Calculated properties

| crystal | functional | calculated smallest valence-to-conduction band gap at the same k-point [eV] | lab value |
|---|---|---|---|
| ZB gallium arsenide | DFT-LDA | 0.458 | band gap = 1.42 eV (cubic, direct) |